Computed values

AlGaP2 (Cm)
functional: PBEsol
average distance between Al and its 4 nearest neighbours: 2.363 Å